| Formula | Space group | System | Functional | Computed energy gap [eV] |
|---|---|---|---|---|
| ZrSnF6 | P2/c | free-standing 2D crystal, thickness 1 layer | PBE0@PBE | 7.08 |